First-principles data

* reaction Ti(CH3CH(CH3)O)N* → TiN* + CH3CH(CH3)O* on N/Ti-terminated TiN(100): rev-vdW-DF2 (remark: this method puts whole depositions too far uphill) ΔE of reaction with adsorbates at infinite separation 1.17 eV
* H-terminated Si(100)-(2×1), one H per surface dimer atom, reaction Si-H* + MoO2Cl2 → Si-Cl* + MoHO2Cl at a full inhibitor layer of butylphosphonic acid (bound by BuPO3H2 + H* → PC4H10O3* + H2; 5.1 per nm²), A = 1.18 nm² per cell: rev-vdW-DF2//r2SCAN+rVV10 (remark: not checked against measurements) E(separated products) − E(separated reactants) 1.27 eV
* NO(a) → N(a) + O(a) dissociation step on the Ni(111) facet: optB88-vdW//rev-vdW-DF2 (remark: not checked against measurements) ΔE of reaction with adsorbates at infinite separation -1.06 eV
* elementary step CH2CH* → CH2* + CH* on Si-terminated PtSi(011) (b < a < c setting): rev-vdW-DF2 (remark: not checked against measurements; the surface itself rearranges) ΔE of reaction with adsorbates at infinite separation 1.36 eV